Calculated properties

## a-InGaZnO4 (low density, 5.53 g/cc), O atom (bonded to 1 In, 1 Ga and 1 Zn at 1.86 to 2.05 Å), melt-quench model no. 3, without defects
r²SCAN with semicore states results
remark: such values missed their lab check; a learned potential made the glass
¹⁷O QCC (C_Q): 4.85 MHz